Formula & Symmetry & Case & Theory & Remark & Result \\
\hline
Mo7V2 & No. 164 & N(i)^0 center, molybdenum-rich, 36 atoms/cell & HSE06 & doubtful: it includes the strain energy of another functional's geometry & formation energy -0.49 eV \\
PdAgCu4Sn2 & Pm & neutral Cu vacancy (site 3 of 4), 32-atom cell & optPBE-vdW & - & density of states within about 0.4 eV of the Fermi level 0.324 states/eV per atom \\
Mo2N3Zr & No. 193 & - & LDA & - & density of states within about 0.4 eV of the Fermi level 0.461 states/eV per atom \\
wurtz-stannite AgCd2GaSe4 & No. 31 & v(Ag)^0 center, cell size N_atoms = 32 & r2SCAN & - & mean outward shift of the defect site's first shell of neighbours -0.159 Å; largest shift of a host atom 0.244 Å \\